Computed values

With SevenNet-l3i5 (machine-learned potential), we obtain for orthorhombic Ti$_{2}$Nb$_{2}$CoAl$_{7}$ (space group Imm2) (remark: without LO-TO splitting) a top zone-centre optical mode of 387 cm^-1.

Calculations on triclinic C$_{18}$H$_{16}$N$_{2}$O$_{4}$ (space group P$\bar{1}$) (-2% isotropic strain within the (100) plane) with r2SCAN+D3(BJ) (remark: doubtful) yield an electron effective mass of 3.13 m_e.

With DFT-HSE06, we obtain for hexagonal NaNbS$_{2}$ (space group P$\bar{6}$m2) (-1% isotropic strain within the (0001) plane) a calculated band gap E$_{g}$ of 1.0 eV.

Calculations on tetragonal Pu$_{2}$SOH$_{2}$ (space group P$\bar{4}$m2) with DFT-r2SCAN yield a magnetic moment of 1.7 Bohr magnetons per atom.